DFT results

compound; symmetry; case; method; remark; result
Hf6In2N; Fm-3m; neutral Hf vacancy, 36-atom cell; r2SCAN+D3(BJ); -; density of states within about 0.4 eV of the Fermi energy 0.744 states/eV per atom
CoZnSb; F-43m; neutral Sb interstitial, 24-atom host supercell; GGA-PBEsol; -; density of states within about 0.4 eV of the Fermi energy 0.589 states/eV per atom
VPt3Se5Te3; P3m1; Sb-on-Te substitution (site 2 of 3), substitution level 1/9; r2SCAN+D3(BJ); -; "density of states within about 0.4 eV of the Fermi energy 0.362 states/eV per atom; spin polarisation in the vicinity of the Fermi level 42.74 %; net spin magnetisation per cell 5.031 μB; maximum atom-resolved spin moment 1.919 μB"
AuNiBi2; P-3m1; neutral Au-on-Ni antisite, 36-atom cell; mBEEF; doubtful; density of states within about 0.4 eV of the Fermi energy 0.459 states/eV per atom
Hf8Al4CN3; P-3m1; neutral Hf vacancy defect (site 4 of 4), 48-atom host supercell; r²SCAN; -; density of states within about 0.4 eV of the Fermi energy 0.329 states/eV per atom
ZrTi5C6; C2/m; B substituting for C (site 1 of 2), 1 in 18; r2SCAN+D3(BJ); -; density of states within about 0.4 eV of the Fermi energy 0.162 states/eV per atom
Ta2Mo2S7Te; P3m1; neutral Mo vacancy defect (site 1 of 2), 36-atom host supercell; r2SCAN+rVV10; -; density of states within about 0.4 eV of the Fermi energy 0.437 states/eV per atom
CaBi2RuO6; R3; Pb-on-Bi substitution (site 1 of 2), substitution level 1/6; AM05; -; "density of states within about 0.4 eV of the Fermi energy 0.542 states/eV per atom; spin polarisation in the vicinity of the Fermi level -14.18 %; net spin magnetisation per cell 2.155 μB; maximum atom-resolved spin moment 1.399 μB"
NbMoS2Se2; Imm2; neutral Nb vacancy defect (next to 4 S and 2 Se), 24-atom host supercell; SG4; -; density of states within about 0.4 eV of the Fermi energy 0.287 states/eV per atom
YNiAl2; Cmcm; -; HSE06; -; density of states within about 0.4 eV of the Fermi energy 0.352 states/eV per atom
IrIn2; Fm-3m; neutral Ir interstitial, 24-atom cell; GGA-PBEsol; -; density of states within about 0.4 eV of the Fermi energy 0.434 states/eV per atom
PtPd9Ag2; P4/mmm; Mg substituting for Ag, 1 in 4; GGA-PBEsol; -; density of states within about 0.4 eV of the Fermi energy 1.270 states/eV per atom
SrCaNiZn; R3m; neutral Ca-on-Zn antisite, 28-atom cell; HISS; -; density of states within about 0.4 eV of the Fermi energy 0.522 states/eV per atom
Ge6Si5C3; Cm; B-on-C substitution (next to 4 Ge), substitution level 1/6; GGA-PBEsol; -; density of states within about 0.4 eV of the Fermi energy 0.106 states/eV per atom
Ca3Ag2Zn7; C2/m; neutral Ca on the Ag site, 36-atom host supercell; N12; -; density of states within about 0.4 eV of the Fermi energy 0.469 states/eV per atom
V3Mo8; C2/m; Cr-on-vanadium substitution (site 2 of 2), substitution level 1/9; HISS; -; density of states within about 0.4 eV of the Fermi energy 0.403 states/eV per atom